First-principles data

When ClCsHRb (space group R3m, #160) is calculated with r²SCAN+SOC, the valence-band spin-splitting energy is 31 meV and the energy separation of the spin-split conduction bands is 0.00 meV. We ran r²SCAN+SOC on monoclinic monocalcium gallate and found that its valence-band spin-splitting energy is 0.00 meV, its valence-band spin-splitting constant is 0.00 eV Å, its energy separation of the spin-split conduction bands is 0.00 meV and its k-linear conduction-band spin-splitting coefficient is 0.00 eV Å.